Cs2TlScCl6 (space group Fm-3m)
functional: r2SCAN
conduction-band effective mass: 7.72 mₑ

LiMoAlSi (space group F-43m)
functional: r2SCAN
magnetic moment per atom: 0.00 μB per atom

MgAlGe (space group Pnma), no spin
functional: r2SCAN
average volume per atom: 18.4 Å3/atom

Na3Sm2(BO3)3 (space group Ama2)
functional: HSE06
remark: 4f levels left out
calculated minimum direct band gap: 5.63 eV